First-principles data

Formula; Case; Theory; Remark; Result
In-Ga-Zn oxide (amorphous, 1:4:1 metal atomic ratio); "Ga atom (bonded to 4 O; 3.90 Å from the defect) at interstitial H (charge +1; as a hydroxyl; nearest metals Ga at 2.5 Å, Ga at 2.6 Å, Ga at 2.6 Å, Ga at 3.1 Å and Ga at 3.2 Å)"; r2SCAN meta-GGA; "not checked against measurements; a learned potential made the glass; without the cell's charged background, about 0.2 eV higher per unit of positive charge; with the core hole its sign may differ"; "initial-state ΔBE(Ga 1s) vs. the Ga mean in the defect-free film 0.13 eV; change in the atom's initial-state Ga 1s binding energy on introducing the defect 0.09 eV"
the reaction Ru(EtCp)(dmpd)* → Ru(CH3C(CH)CHC(CH2)CH3)(EtCp)* + H* on Ru(10-15) precovered with 5.9 O per nm²; 1.69 nm² cell, dmpd: 2,4-dimethylpentadienyl; rev-vdW-DF2; "this method missed its lab check on clean surfaces' barriers; the layer rearranges into a higher form than its reference, and a lower one may exist; the search may have missed a lower arrangement of the layer"; "activation barrier relative to the adsorbed reactant 0.50 eV; transition-state energy referenced to the vapour-phase reactant -2.62 eV; transition-state energy relative to that on the clean surface, both referenced to the gas phase 1.18 eV"